First-principles data

DFT-r2SCAN run on InAlPAs (space group P3m1) finished: length of lattice vector a = 4.080 Å, c-axis length = 13.46 Å, density ρ = 4.238 g cm⁻³, average distance from each atom to its closest neighbor = 2.459 Å, minimum first-shell coordination distance d_min of In = 2.529 Å, maximum distance from In to its first-shell neighbors = 2.644 Å
MACE-MPA-0 (machine-learned potential) run on Hf4CuZn (space group P4/mmm) finished: polycrystalline shear modulus in the Voigt-Reuss-Hill approximation = 55.23 GPa, E_VRH = 143.2 GPa, elastic constant C11 = 187.6 GPa, elastic constant C12 = 60.68 GPa, elastic constant C13 = 101.9 GPa, elastic constant C33 = 147.5 GPa
DFT (LDA) run on Mg3HgSe2Te2 (space group R3m) finished: mean atomic volume = 29.7 Å³ per atom
DFT-PBEsol run on Ru3Sb2 (space group P-3m1) finished: elastic constant C33 = 239.1 GPa, elastic constant C44 = 49.80 GPa, polycrystalline Poisson's ratio ν (Hill average) = 0.357, longitudinal wave speed c_L in a polycrystal = 5.031 km/s, transverse elastic wave velocity in the polycrystal = 2.373 km/s, Debye temperature from elastic wave velocities = 306.1 K
DFT-r2SCAN run on Pb3S2Se (space group C2/c), -2.4% (001) biaxial strain, out-of-plane dimension fixed finished: lowest zone-center optical phonon frequency (negative if imaginary) = 44.30 cm-1
DFT (LDA) run on Mn2Fe4Al3In3 (space group I4/mmm) finished: near-Fermi-level density of states (DOS, window half-width ≈ 0.4 eV) = 1.098 states/eV per atom, degree of spin polarisation around E_F = -58.66 %, largest local spin magnetic moment μ_spin = 2.587 μB
PBEsol+DMFT run on AlB2-type CrB2 finished: long-time d-shell moment in the paramagnet (maximum over sites) = 1.052 μB, largest unscreened (instantaneous) d-shell local moment = 2.144 μB, quasiparticle mass enhancement = 2.564
DFT-PBEsol run on HgZnS2 (space group Pna21), +2% (001) biaxial strain, out-of-plane dimension fixed finished: total energy per atom referenced to zero strain = 8.254 meV/atom, average in-plane stress (tensile positive) = 2.885 GPa
SevenNet-0 (machine-learned potential) run on MnPd5 (space group P-62m) (remark: not the ground state; without LO-TO splitting) finished: highest phonon wavenumber at q = 0 (without LO–TO splitting) = 173 cm-1
PBEsol+SOC run on BaNi2Sn2O7 (space group I4/mmm) (remark: not the ground state) finished: near-Fermi-level density of states (DOS, window half-width ≈ 0.4 eV) = 0.172 states/eV per atom, largest local spin magnetic moment μ_spin = 1.500 μB, maximum absolute site-resolved orbital moment m_orb = 0.158 μB
DFT-PBEsol run on Ga5Al2As4Sb3 (space group R3m) finished: heat of formation = -0.21 eV atom⁻¹
DFT-HSE06 run on In2SSe2 (space group I41md) finished: calculated E_g = 2.33 eV
DFT-PBEsol run on CsZnBiF6 (space group P312), (10-10)-plane biaxial strain: -1.5% finished: calculated E_g = 4.48 eV
PET-OMAD-S (machine-learned potential) run on LaScAl2 (space group Fm-3m) finished: mean atomic volume = 22.4 Å³ per atom
DFT-PBEsol run on LaBiO2S (space group P3m1) (remark: doubtful) finished: m_h* (harmonic average over directions) = 1.043 m_0
DFT (LDA) run on KNaCu2Se2 (space group P-3m1), (0001)-plane biaxial strain: -1% finished: mean atomic volume = 20.3 Å³ per atom
N12 run on CaMnF6 (space group R-3m), on the lattice of SrMnF6 finished: lowest zone-center optical phonon frequency (negative if imaginary) = -109.9 cm-1
DFT-r2SCAN run on Cd3SnTe4 (space group R-3m), cell parameters taken from Pb3SnTe4 finished: near-Fermi-level density of states (DOS, window half-width ≈ 0.2 eV) = 0.183 states/eV per atom
DFT-PBEsol run on K2ScBiTe4 (space group P2/m) finished: mean electronic dielectric constant ε_∞ = 9.753, n_∞ (orientational average) = 3.123
OFR2 run on SrAl2P2 (space group R-3m), cell parameters taken from SrIn2P2 finished: calculated minimum vertical band gap = 0.715 eV
PBEsol+D3(BJ) run on CaBi2O6 (space group P-31m) finished: lowest zone-center optical phonon frequency (negative if imaginary) = 52.29 cm-1
DFT-r2SCAN run on Hf2ZrS2Te2Se2 (space group C2/m) finished: near-Fermi-level density of states (DOS, window half-width ≈ 0.4 eV) = 0.153 states/eV per atom
optB88-vdW run on Hf2Sn (space group I4/mmm) finished: lowest zone-center optical phonon frequency (negative if imaginary) = 139.4 cm-1
MACE-MPA-0 (machine-learned potential) run on Sr2Ru4Ge2AsP (space group Amm2), (100)-plane biaxial strain: -1% finished: lowest zone-center optical phonon frequency (negative if imaginary) = 87.76 cm-1